Calculated properties

At the ensemble Monte Carlo (on r2SCAN's valleys corrected by HSE06) level, MgCdInAsSe2 [P3m1] (bands: hse06, direction: fastest, kelvin: 300, field: 100, length: 50) shows a maximum drift velocity of electrons of 2.23 10⁷ cm/s, a field at which electrons reach 90% of their maximum velocity of 13 kV/cm, a field at the electrons' peak velocity of 18 kV/cm, a fall of the electrons' velocity between the field of its maximum and twice that field of 28 %, a drift velocity of electrons at 100 kV/cm of 0.82 10⁷ cm/s and a mean energy of electrons at 100 kV/cm of 1.228 eV.